DFT results

Calculations on gaseous ZrH(iPr)3 (name: hydridotriisopropylzirconium) with ωB97X-D3(BJ) yield a largest C-Zr-H angle of 115 degrees.